F-substituted α-Ga2O3 (R-3c) ([F] = 1.3×10²¹ cm⁻³, 2.08% of O sites), neutral dopants in a periodic supercell, undoped r2SCAN lattice parameters, without SOC
functional: LAK on r²SCAN geometries
remark: the same calculation in HSE06 missed its lab check
Drude effective mass of the dopant-free host with as many conduction electrons, modelled with rigid bands: 0.438 m₀
unscreened plasma frequency ħω_p (rigid-band model of the undoped host, same electron density): 2.02 eV

gallium-doped Si3Ge (P-4m2) containing 2.5×10²⁰ cm⁻³ of substitutional Ga_Si (0.694% of that sublattice), ordered alloy, neutral dopants (periodic supercell), site neighbored by 2 Si and 2 Ge, pristine r2SCAN lattice, site symmetry mm2, spin-orbit coupling excluded
functional: LAK on r²SCAN geometries
remark: the same calculation in HSE06 missed its lab check; another form is close in energy, and other methods may prefer it
optical m* (undoped host, RBA, same hole density p): 0.331 m₀
unscreened plasma frequency ħω_p (rigid-band model of the undoped host, same hole density): 1.02 eV

F-43m phase of BAs with Ge-for-As substitution at 3.12% of the As positions (doping level 1.1×10²¹ cm⁻³), neutral dopants in a periodic supercell, undoped r2SCAN lattice parameters, without SOC
functional: HSE06 on r²SCAN geometries
remark: this method missed its lab check
optical m* (undoped host, RBA, same hole density p): 0.352 m₀
unscreened plasma frequency ħω_p (rigid-band model of the undoped host, same hole density): 2.11 eV

AlP (space group F-43m) doped with 7.6×10²⁰ cm⁻³ Si occupying 3.12% of the Al sublattice, neutral dopants in a periodic supercell, undoped r2SCAN lattice parameters, without SOC
functional: DFT (r2SCAN)
remark: the same calculation in HSE06 missed its lab check
Drude effective mass of the dopant-free host with as many conduction electrons, modelled with rigid bands: 0.422 m₀
unscreened plasma frequency ħω_p (rigid-band model of the undoped host, same electron density): 1.58 eV

GaP (space group F-43m) doped with 3.9×10²⁰ cm⁻³ Si occupying 1.56% of the P sublattice, neutral dopants in a periodic supercell, undoped r2SCAN lattice parameters, without SOC
functional: DFT (r2SCAN)
remark: the same calculation in HSE06 missed its lab check
optical m* (undoped host, RBA, same hole density p): 0.440 m₀
unscreened plasma frequency ħω_p (rigid-band model of the undoped host, same hole density): 1.10 eV

Re-doped 2H-MoSe2 (P63/mmc) with 4.17% of Mo sites substituted (6.7×10²⁰ cm⁻³), layered bulk crystal, periodic neutral dopants, pristine r2SCAN+rVV10 cell, no SOC
functional: LAK on r²SCAN+rVV10 geometries
remark: the same calculation in HSE06 missed its lab check
Drude effective mass of the dopant-free host with as many conduction electrons, modelled with rigid bands: 0.682 m₀
unscreened plasma frequency ħω_p (rigid-band model of the undoped host, same electron density): 1.17 eV

Ta-doped 2H-MoTe2 (P63/mmc) with 4.17% of Mo sites substituted (5.4×10²⁰ cm⁻³), layered bulk crystal, periodic neutral dopants, pristine r2SCAN+rVV10 cell, no SOC
functional: r²SCAN on r²SCAN+rVV10 geometries
remark: the same calculation in HSE06 missed its lab check
optical m* (undoped host, RBA, same hole density p): 1.25 m₀
unscreened plasma frequency ħω_p (rigid-band model of the undoped host, same hole density): 0.774 eV

cubic BN (F-43m) with Ge on 3.12% of the B sites (2.7×10²¹ cm⁻³), periodic array of neutral dopants, at the undoped r2SCAN lattice, no spin-orbit coupling
functional: TASK on r²SCAN geometries
remark: the same calculation in HSE06 missed its lab check
Drude effective mass of the dopant-free host with as many conduction electrons, modelled with rigid bands: 0.420 m₀
unscreened plasma frequency ħω_p (rigid-band model of the undoped host, same electron density): 2.95 eV

GaP (space group F-43m) doped with 3.9×10²⁰ cm⁻³ Te occupying 1.56% of the P sublattice, neutral dopants in a periodic supercell, undoped r2SCAN lattice parameters, without SOC
functional: LAK on r²SCAN geometries
remark: the same calculation in HSE06 missed its lab check
Drude effective mass of the dopant-free host with as many conduction electrons, modelled with rigid bands: 0.400 m₀
unscreened plasma frequency ħω_p (rigid-band model of the undoped host, same electron density): 1.15 eV

P-4m2 InAlP2 doped with 1.4×10²¹ cm⁻³ Be (12.5% of the In sites), periodically doped ordered alloy, neutral impurities, r2SCAN cell parameters from before doping, excluding SOC
functional: DFT (r2SCAN)
remark: the same calculation in HSE06 missed its lab check
optical m* (undoped host, RBA, same hole density p): 0.694 m₀
unscreened plasma frequency ħω_p (rigid-band model of the undoped host, same hole density): 1.64 eV

F-43m phase of BAs with C-for-As substitution at 6.25% of the As positions (doping level 2.3×10²¹ cm⁻³), neutral dopants in a periodic supercell, undoped r2SCAN lattice parameters, without SOC
functional: TASK on r²SCAN geometries
remark: the same calculation in HSE06 missed its lab check
optical m* (undoped host, RBA, same hole density p): 0.342 m₀
unscreened plasma frequency ħω_p (rigid-band model of the undoped host, same hole density): 3.03 eV

Ce-substituted α-Ga2O3 (R-3c, 1.56% Ce on the Ga site, 6.5×10²⁰ cm⁻³), neutral dopants in a periodic supercell, undoped r2SCAN lattice parameters, without SOC
functional: DFT (r2SCAN)
remark: the same calculation in HSE06 missed its lab check; dopant states pin the Fermi level, so the carrier count is an estimate
Drude effective mass of the dopant-free host with as many conduction electrons, modelled with rigid bands: 0.303 m₀
unscreened plasma frequency ħω_p (rigid-band model of the undoped host, same electron density): 0.858 eV

cubic BN (F-43m) doped with Si on 1.56% of the B sites (1.3×10²¹ cm⁻³), neutral dopants in a periodic supercell, undoped r2SCAN lattice parameters, without SOC
functional: DFT (r2SCAN)
remark: the same calculation in HSE06 missed its lab check
Drude effective mass of the dopant-free host with as many conduction electrons, modelled with rigid bands: 0.417 m₀
unscreened plasma frequency ħω_p (rigid-band model of the undoped host, same electron density): 2.10 eV

tellurium-doped GaAlAs2 (P-4m2) containing 3.4×10²⁰ cm⁻³ of substitutional Te_As (1.56% of that sublattice), periodically doped ordered alloy, neutral impurities, r2SCAN cell parameters from before doping, excluding SOC
functional: TASK on r²SCAN geometries
remark: the same calculation in HSE06 missed its lab check
Drude effective mass of the dopant-free host with as many conduction electrons, modelled with rigid bands: 0.281 m₀
unscreened plasma frequency ħω_p (rigid-band model of the undoped host, same electron density): 1.30 eV

Cl-substituted α-Ga2O3 (R-3c) ([Cl] = 1.3×10²¹ cm⁻³, 2.08% of O sites), neutral dopants in a periodic supercell, undoped r2SCAN lattice parameters, without SOC
functional: DFT (r2SCAN)
remark: the same calculation in HSE06 missed its lab check
Drude effective mass of the dopant-free host with as many conduction electrons, modelled with rigid bands: 0.438 m₀
unscreened plasma frequency ħω_p (rigid-band model of the undoped host, same electron density): 2.02 eV

F-43m phase of BP with Mg-for-B substitution at 6.25% of the B positions (doping level 2.7×10²¹ cm⁻³), neutral dopants in a periodic supercell, undoped r2SCAN lattice parameters, without SOC
functional: DFT (r2SCAN)
remark: the same calculation in HSE06 missed its lab check
optical m* (undoped host, RBA, same hole density p): 0.446 m₀
unscreened plasma frequency ħω_p (rigid-band model of the undoped host, same hole density): 2.88 eV

cubic SrTiO3 (Pm-3m) doped with W on 12.5% of the Ti sites (2.1×10²¹ cm⁻³), neutral dopants in a periodic supercell, undoped r2SCAN lattice parameters, without SOC
functional: LAK on r²SCAN geometries
remark: the same calculation in HSE06 missed its lab check
Drude effective mass of the dopant-free host with as many conduction electrons, modelled with rigid bands: 0.891 m₀
unscreened plasma frequency ħω_p (rigid-band model of the undoped host, same electron density): 2.55 eV

GaP (space group F-43m) doped with 3.9×10²⁰ cm⁻³ Zn occupying 1.56% of the Ga sublattice, neutral dopants in a periodic supercell, undoped r2SCAN lattice parameters, without SOC
functional: LAK on r²SCAN geometries
remark: the same calculation in HSE06 missed its lab check
optical m* (undoped host, RBA, same hole density p): 0.473 m₀
unscreened plasma frequency ħω_p (rigid-band model of the undoped host, same hole density): 1.06 eV

AlP (space group F-43m) doped with 7.6×10²⁰ cm⁻³ Cd occupying 3.12% of the Al sublattice, neutral dopants in a periodic supercell, undoped r2SCAN lattice parameters, without SOC
functional: DFT (r2SCAN)
remark: the same calculation in HSE06 missed its lab check
optical m* (undoped host, RBA, same hole density p): 0.642 m₀
unscreened plasma frequency ħω_p (rigid-band model of the undoped host, same hole density): 1.28 eV

silicon-doped InAlP2 (P-4m2) containing 6.8×10²⁰ cm⁻³ of substitutional Si_Al (6.25% of that sublattice), periodically doped ordered alloy, neutral impurities, r2SCAN cell parameters from before doping, excluding SOC
functional: DFT (r2SCAN)
remark: the same calculation in HSE06 missed its lab check
Drude effective mass of the dopant-free host with as many conduction electrons, modelled with rigid bands: 0.429 m₀
unscreened plasma frequency ħω_p (rigid-band model of the undoped host, same electron density): 1.48 eV

tellurium-doped Si3Ge (P-4m2) containing 3.8×10²⁰ cm⁻³ of substitutional Te_Si (1.04% of that sublattice), ordered alloy, neutral dopants (periodic supercell), site neighbored by 2 Si and 2 Ge, pristine r2SCAN lattice, site symmetry mm2, spin-orbit coupling excluded
functional: DFT (r2SCAN)
remark: the same calculation in HSE06 missed its lab check; another form is close in energy, and other methods may prefer it
Drude effective mass of the dopant-free host with as many conduction electrons, modelled with rigid bands: 0.444 m₀
unscreened plasma frequency ħω_p (rigid-band model of the undoped host, same electron density): 1.53 eV

Cl-doped 2H-MoSe2 (P63/mmc) with 2.08% of Se sites substituted (6.7×10²⁰ cm⁻³), 3D bulk layered phase, charge-neutral ordered dopants, undoped r2SCAN+rVV10 cell, 3m dopant site, no spin-orbit
functional: HSE06 on r²SCAN+rVV10 geometries
remark: this method missed its lab check; another form is close in energy, and other methods may prefer it; the sampled k-points may miss some valleys
optical effective mass for the same electron doping modelled by a uniform neutralising background instead of dopants: 0.614 m₀
unscreened plasma frequency of the undoped host with the same number of electrons in a jellium background: 1.23 eV

GaAlAs2 (P-4m2) with Si on 1.56% of the As sites (3.4×10²⁰ cm⁻³), ordered alloy, periodic array of neutral dopants, at the undoped r2SCAN lattice, no spin-orbit coupling
functional: TASK on r²SCAN geometries
remark: the same calculation in HSE06 missed its lab check
optical m* (undoped host, RBA, same hole density p): 0.464 m₀
unscreened plasma frequency ħω_p (rigid-band model of the undoped host, same hole density): 1.01 eV